Computed values

When the (110) surface of iridium diselenide in No. 205 is calculated with r2SCAN, the E$_{surf}$ is 0.48 J m-2.

When the (10$\bar{1}$) surface of Ti$_{4}$HfN in No. 15 is calculated with r2SCAN, the E$_{surf}$ is 2.40 J m-2.

When the (21-31) surface of Ca3Ga3Ge2SbO14 in P321 is calculated with r2SCAN, the E$_{surf}$ is 1.24 J m-2.

When the (001) surface of Hg$_{3}$Ba$_{5}$O in No. 129 is calculated with r²SCAN+rVV10, the E$_{surf}$ is 0.35 J m-2.

We ran r2SCAN on the (001) surface of W3Ir2Pt3 in Amm2 and found that its E$_{surf}$ is 2.47 J m-2.

We ran r²SCAN+rVV10 on the (11-1) surface of K2PbSnCl6 in P21/c (remark: perhaps lowered by a distortion) and found that its E$_{surf}$ is 0.25 J m-2.

We ran r²SCAN+rVV10 on the (0001) surface of AlGa$_{11}$O$_{18}$ in No. 143 and found that its E$_{surf}$ is 1.43 J m-2.

We ran r2SCAN on the (40$\bar{1}$) surface of Y$_{3}$C$_{2}$ in No. 12 and found that its E$_{surf}$ is 1.06 J m-2.

When the (0001) surface of Sc$_{6}$Bi$_{2}$N$_{3}$S$_{2}$ in No. 164 is calculated with r2SCAN, the E$_{surf}$ is 0.06 J m-2.

When the (111) surface of AuZr in No. 129 is calculated with LDA, the E$_{surf}$ is 1.91 J m-2.

We ran r2SCAN on the (101) surface of Co$_{2}$FeB in No. 62 and found that its E$_{surf}$ is 2.69 J m-2.

We ran PBEsol on the (0001) surface of Zr21Si6C6N22 in P-3m1 and found that its E$_{surf}$ is 3.23 J m-2.

When the (010) surface of Cd$_{3}$Cs$_{2}$Te$_{4}$ in No. 72 is calculated with r²SCAN+rVV10, the E$_{surf}$ is 0.32 J m-2.

We ran r2SCAN on the (10$\bar{1}$0) surface of ordered W$_{1.5}$Mo$_{1.5}$Al in No. 155 and found that its E$_{surf}$ is 3.13 J m-2.

When the (101) surface of Hf$_{3}$Ge in No. 82 is calculated with r2SCAN, the E$_{surf}$ is 2.04 J m-2.

When the (023) surface of Hf$_{3}$GaY$_{2}$N$_{3}$ in No. 63 is calculated with r2SCAN, the E$_{surf}$ is 1.96 J m-2.

We ran r2SCAN on the (10$\bar{1}$) surface of NbAg$_{8}$P$_{7}$N$_{16}$ in No. 5 (remark: may be polar) and found that its E$_{surf}$ is 1.45 J m-2.

We ran r²SCAN+rVV10 on the (100) surface of ordered Cd$_{0.5}$Zn$_{0.5}$Te in No. 33 and found that its E$_{surf}$ is 0.36 J m-2.

We ran r²SCAN+rVV10 on the (100) surface of SnLa$_{3}$LiTe$_{3}$ in No. 221 and found that its E$_{surf}$ is 0.56 J m-2.

We ran r2SCAN on the (031) surface of Re$_{4}$Mo$_{2}$V$_{3}$N$_{8}$ in No. 31 and found that its E$_{surf}$ is 2.63 J m-2.

When the (010) surface of C$_{12}$As$_{4}$N$_{12}$BrF$_{31}$ in No. 1 is calculated with r²SCAN+rVV10, the E$_{surf}$ is 0.10 J m-2.

We ran r2SCAN on the (001) surface of Cs$_{3}$SbO in No. 115 (remark: perhaps lowered by a distortion) and found that its E$_{surf}$ is 0.19 J m-2.

We ran r2SCAN on the (110) surface of WKO$_{3}$ in No. 201 (remark: may be polar) and found that its E$_{surf}$ is 0.85 J m-2.

When the (111) surface of Ta$_{8}$Ir$_{8}$Sr$_{3}$Ba$_{12}$KO$_{48}$ in No. 216 is calculated with r2SCAN, the E$_{surf}$ is 1.51 J m-2.

When the (10$\bar{1}$0) surface of Ti$_{3}$ZnN$_{2}$ in No. 194 is calculated with r2SCAN, the E$_{surf}$ is 1.71 J m-2.

We ran r2SCAN on the (0001) surface of B$_{6}$O$_{3}$N$_{4}$ in No. 189 and found that its E$_{surf}$ is 0.05 J m-2.

We ran r²SCAN+rVV10 on the (10-17) surface of Cs2AuH2 in R-3m (remark: perhaps lowered by a distortion) and found that its E$_{surf}$ is 0.11 J m-2.

We ran r2SCAN on the (210) surface of Mo3Sb in Pm-3n and found that its E$_{surf}$ is 1.91 J m-2.

When the (001) surface of Al$_{2}$GeO$_{5}$ in No. 15 is calculated with r2SCAN, the E$_{surf}$ is 1.63 J m-2.

We ran r2SCAN on the (011) surface of Pb2PtHfSn2O12 in P2/c and found that its E$_{surf}$ is 1.29 J m-2.

We ran r2SCAN on the (102) surface of ZrP2 in Pnma and found that its E$_{surf}$ is 1.20 J m-2.

We ran r2SCAN on the (021) surface of TiCoNaO$_{4}$ in No. 2 (nonmagnetic calculation) and found that its E$_{surf}$ is 1.23 J m-2.